Calculated properties

## amorphous GaZnO_x (Ga/Zn = 1/2), O atom (neighbours Zn at 1.89 Å (which has 4 O), Zn at 1.91 Å (4 O), Zn at 2.00 Å (3 O), Zn at 2.04 Å (4 O); 3.69 Å from the defect) at an O vacancy holding one H (charge -1; as H on metal; the missing O was bonded to 1 Ga and 3 Zn; nearest metals Ga at 1.8 Å, Zn at 2.1 Å, Zn at 2.2 Å, Zn at 2.8 Å and Zn at 3.2 Å)
LAK on r2SCAN geometries results
remark: such values missed their lab check; a learned potential made the glass; metals trap two of the electrons, and in HSE06 such forms are almost never as stable as charge +1; the sign means little, as η is near 1
electric quadrupole coupling constant C_Q of the O-17 nucleus: -1.94 MHz
asymmetry parameter η of the electric field gradient tensor: 0.88

## monoclinic zirconium dioxide, Os atom occupying a Zr lattice site, charge -1, spin 1/2, about C1 symmetry, nucleus: Zr with 7 O at 2.06 to 2.26 Å, 3.19 Å from the atom with the most spin
PBEsol on HSE06 geometries results
remark: not checked against measurements
quadrupole interaction constant eQV_zz/h for zirconium-91: -19.4 MHz

## GaN(0001), with three Cl for every four top Ga atoms, ligand transfer Cl* + HCOOH → HCOO* + HCl, which hands HCOO to a top Ga atom (originally bonded to 3 N and 2 Cl), 1.05 nm² cell
HSE06-D3(BJ)//r2SCAN+rVV10 results
remark: r2SCAN+rVV10 missed its lab check on barriers; a higher saddle may lie on the way; includes a rearrangement after desorption; the polar slab has an unscreened field
overall barrier including desorption (largest rise from any state to a later one): 1.34 eV

## magnesium oxide, Sb atom occupying a Mg lattice site, q = -1
HSE06 hybrid DFT results
on-site IFC of Sb (softest axis): 14.2 eV/Å²
middle eigenvalue of the on-site force-constant matrix of Sb: 17.4 eV/Å²
Sb self-force constant along the stiffest principal axis: 17.4 eV/Å²

## otherwise H-terminated Ge(001)-2×1, band of the antisymmetric B-H stretch of BH2 bonded to two Ge (one mode per cell) at the reacting site after the step B2H6(g) → BH3* + BH3(g) (at the two atoms of one dimer (bare Ge and bare Ge)), slab model with a cell area of 2.6 nm²
DFT (PBEsol) results
remark: not checked against measurements; the product may have lower forms; rough, from few k-points
IR intensity per cell summed over both in-plane directions: 20 km/mol

## elementary step BH₃* → BH₂* + H* on the Rh(111) surface precovered by 2.5 Me-amd nm⁻², 1.57 nm² cell, Me-amd: N,N'-dimethylacetamidinate
harmonic transition-state theory on rev-vdW-DF2 results
remark: this method missed its lab check on clean surfaces' barriers; any barrier to entering the layer is left out
log10(sr) at 300 °C, with sr the reactive sticking coefficient without blocking by the layer: 0.0

## oxygen vacancy after NH addition in the near-interface region of an all-amorphous SiO₂-on-InGaZnO₄ stack (model #2), depth in a-InGaZnO₄ = 2.3 Å, relative to interface 1
r2SCAN meta-GGA results
remark: one site in one model; shallow levels aren't counted; the passivant doesn't stay bonded at the defect; the defect moves or rebonds away from this site; includes a wider rearrangement of the stack; a more oxidized form may be more stable
preferred charge state for a Fermi level at the valence band top of amorphous InGaZnO₄: 6 e

## zincblende zinc sulphide, Sn atom occupying a Zn lattice site, charge 0, atom: Zn with 4 S at 2.33 to 2.34 Å, 4.1 Å from the defect
r2SCAN ΔSCF results
remark: such values missed their lab check, which had only other elements
Zn 2p core-level binding energy shift from the defect-free crystal: 0.05 eV
initial-state term of ΔEB(Zn 2p) (defective minus perfect crystal): 0.06 eV
final-state contribution to the Zn 2p core-level shift relative to the perfect crystal: -0.01 eV